DFT results

Compound & Space group & System & Method & Remark & Surface energy γ [J/m2] \\
\hline
YPtAs (101̄4) & P6₃/mmc & - & r2SCAN+rVV10 & - & 1.3 \\
cuprous aluminum chloride (201) & P4̄2c & - & r2SCAN+rVV10 & - & 0.3 \\
Ca2BiF & P21/c & (10-4) surface & r2SCAN & - & 0.5 \\
MnFeAl (0001) & P6₃/mmc & - & r2SCAN & perhaps lowered by a distortion & 1.9 \\